DFT results

| formula | symmetry | case | theory | remark | result |
|---|---|---|---|---|---|
| LuFeNO | P4/mmm | (110) surface, 6.9 Å film | TM | - | magnetic moment per atom 0.98 μB/atom |
| monoclinic SnGe2SiO8 | P2/m | neutral V(Ge) defect, 48-site supercell, all Δμ = 0 relative to the elemental phases | optB88-vdW | doubtful: it includes the strain energy of another functional's geometry | formation energy 11.43 eV |
| monoclinic AgSi2As3 | Cc | - | r2SCAN | - | V/N 22.2 Å3/atom |
| tetragonal La4PdPt3Ge4N4 | I-42m | - | PBEsol | - | density of electronic states g(E) within roughly 0.4 eV on either side of the Fermi level 0.357 states/eV per atom; energy of mixing ΔE_mix (reference states: LaPdGeN and LaPtGeN, both in space group P4/nmm) -3.726 meV/atom |
| rhombohedral YNi2CuGa4 | R-3m | - | SevenNet-l3i5 (machine-learned potential) | - | c44 24.04 GPa; Hill-averaged Poisson ratio 0.407; longitudinal sound velocity vl (polycrystalline) 4.335 km s⁻¹; isotropic aggregate VS 1.720 km s⁻¹; θD from elastic constants 232.5 K |
| IrAlO4 | Cmmm | - | MACE-MPA-0 (machine-learned potential) | - | softest optical mode frequency at q = 0 (negative if unstable) 106.7 1/cm |
| IrRhCo2 | I-4m2 | - | PBEsol | - | magnetic moment per atom 0.51 μB/atom |
| (11-20) rhombohedral SrHfSb2 surface | R-3m | d_slab = 4.2 Å | PBEsol | - | ionization potential (IP) 4.31 eV |
| ThCr2Si2-type SrCo2Si2 | I4/mmm | (100) surface, 3.9 Å film | BLYP | doubtful: it includes the strain energy of another functional's geometry | surface energy 1.15 J/m2 |
| Pb3S2Br2 | - | (001)-oriented slab, about 8 Å thick, orientation given in the ordered crystal's axes, with chlorine in place of the outermost bromine | WC | - | ionization potential (IP) 5.32 eV |
| monoclinic Ca2Co3O8 | C2/m | Cl(O) defect (site 1 of 3), 1 out of 16 | BEEF-vdW | doubtful: it includes the strain energy of another functional's geometry | substitution energy E_sub 1.48 eV |
| rhombohedral Pt2Te3 | R-3m | Cd(Pt) defect (next to 3 Pt and 3 Te), 1 out of 16 | r2SCAN+D3(BJ) | - | a-axis lattice constant 4.029 Å; c-axis lattice parameter 51.47 Å; mean distance between the dopant and its 6 nearest neighbours 2.802 Å; relative variation of the volume per atom 1.184 % |